crystal	space group	system	experiment	functional	remark	result
OsSbSe	P21/c	O on Se's site	-	r²SCAN with HSE06 band edges	further charges may be stable	PL band width W(300 K) for hole capture by the -2 state 0.31 eV
ScTi2Sn(110) surface	Cmcm, orthorhombic	Ti termination above Ti and Sc and, on the other side, Sc termination above Sn	-	r²SCAN	-	mean E_surf 1.90 J/m²; mean tensile surface stress τ (in-plane average) 0.5 N/m
Zr3GeO8	I-42m, tetragonal	Gd atom occupying a Zr lattice site (GdZr), Wyckoff site 2a, x = 0, y = 0, z = 0	-	r²SCAN with HSE06 band edges	-	FWHM at 300 K of the luminescence from electron capture by a centre of charge 0 0.72 eV
triarsenic acid (H5As3O10)	P-1, triclinic	-	-	r²SCAN+rVV10	-	layer thickness between outermost atomic planes 5.83 angstrom; bulk interlayer spacing 5.42 angstrom; shortest interatomic distance between layers 1.64 angstrom
rock-salt tantalum nitride	-	dilute Rh impurity	-	r²SCAN	it replaces Ta	solution energy at the solubility limit 2.61 eV; ΔV 4.8 Å³ per solute atom; solute magnetic moment 1.4 μB
gallium arsenide (GaAs)	-	Cr interstitial migration, zinc-blende, q=+1, unpaired electrons: 5	-	HSE06	-	energy barrier for migration in three dimensions 0.50 eV
barium trisulfide (BaS3)	P2_12_12, orthorhombic	(001) surface plane, S termination above S and BaS	-	r²SCAN+rVV10	-	occupied surface-state energy relative to the VBM 0.63 eV; mean of the two principal surface stresses (tension positive) 0.0 N/m
ordered Hf0.5Ti0.5O2	I4_1/a, tetragonal	neutral vacancy on the O sublattice (VO), oxygen-rich environment	-	r²SCAN	-	formation energy before relaxation 6.26 eV; change in total magnetization 0.0 μB
Sr2Pt3ZnSi4	P-4m2, tetragonal	neutral vacancy on the Sr sublattice (VSr), strontium-rich environment	-	r²SCAN	-	formation energy before relaxation 4.02 eV; change in total magnetization 0.0 μB
CuTe2I(10-2) surface	P2_1/c, monoclinic	CuI termination above Te, from the bulk band edges	-	r²SCAN+rVV10	-	ionization potential 5.60 eV
Ca3Pt7Al2(01-12) surface	R-3m, rhombohedral	Pt2Al termination above Ca	-	r²SCAN	-	mean of the two principal surface stresses (tension positive) 1.7 N/m
NiAs-type NbS	P63/mmc	(10-10) surface, ending in S over 2 Nb	-	r²SCAN	-	mean of the two principal surface stresses (tension positive) -0.4 N/m
silicon (Si)	-	vacancy-mediated Ga diffusion on the Si sublattice, diamond-cubic, q=-1, unpaired electrons: 2	-	HSE06	this method missed its lab check	energy barrier for migration in three dimensions 1.40 eV
germanium disulfide (GeS2)	P4_2/nmc, tetragonal	Cl atom occupying a S lattice site (ClS), in the growth environment that most promotes this defect	-	r²SCAN+rVV10 with HSE06 band edges	-	defect formation energy at the valence band maximum (q = +1) -0.03 eV; defect formation energy at the valence band maximum (q = 0) 1.30 eV; defect formation energy at the valence band maximum (q = -1) 2.93 eV
cadmium telluride (CdTe)	F-43m, cubic	vacancy-mediated Zn diffusion on the Cd sublattice, zinc-blende, q=-2	-	HSE06	-	3D migration energy barrier Em 1.33 eV; max. ETS over solute jumps 1.33 eV
cubic BAs	F-43m	Si on B's site next to Si on B's site	-	r²SCAN	-	trap level Et − Ev (2+/+) 1.08 eV; trap level Et − Ev (+/0) 1.19 eV
PbIn2S4(100) surface	Pnma, orthorhombic	Pb termination above S	-	r²SCAN	-	surface relaxation Δz of the outer Pb atoms (relative to the slab center, outward positive) 0.34 angstrom
C6H4AgN5(122) surface	P-1, triclinic	AgCN5H3 termination above C5H, from the bulk band edges	-	r²SCAN+rVV10	-	electron affinity (EA) 2.99 eV
ordered Ba0.25Sr0.5Ca0.25(100) surface	Fm-3m, cubic	2 Sr termination above BaCa and, on the other side, BaCa termination above 2 Sr	-	r²SCAN	-	mean E_surf 0.39 J/m²; mean tensile surface stress τ (in-plane average) 0.5 N/m
Cu2ZnO4(311) surface	Fd-3m, cubic	O (out of 3 O) termination above Cu, from the bulk band edges	-	HSE06	-	ionization potential 8.08 eV
nowackiite (Cu6Zn3As4S12)	-	F atom occupying a S lattice site (FS), Wyckoff site 9b, x = 0.11, y = 0.36, z = 0.74	-	r²SCAN with HSE06 band edges	further charges may be stable	acceptor ionization energy (0/-) 0.84 eV; trap depth Ec − Et (0/-) 0.79 eV; trap level Et − Ev (-/3-) 1.35 eV; trap depth Ec − Et (-/3-) 0.29 eV
bismuth orthoborate (BiBO3)	P2_1/c, monoclinic	vacancy on the O sublattice (VO), site multiplicity 4, Wyckoff letter e, coordinates 0.26 0.02 0.36	-	r²SCAN with HSE06 band edges	further charges may be stable	PL band width W(300 K) for hole capture by the 0 state 0.62 eV
nickel (Ni)	P6_3/mmc, hexagonal	(10-11) surface plane, Ni termination above Ni and Ni	Ni (Fm-3m): mean surface energy = 2.28 J/m² (solid-vapor surface)	r²SCAN	-	mean E_surf 2.31 J/m²; mean tensile surface stress τ (in-plane average) 1.9 N/m
K2HgCl4·H2O	Pbam	(001) surface, ending in HgO over 2 Cl, from the bulk band edges	-	HSE06	-	ionization potential 8.10 eV